Compound  Space group  Theory  DOS within ~0.4 eV of E_F [states/eV per atom]
LaNi2Zn  P63/mmc  GGA-PBE  0.666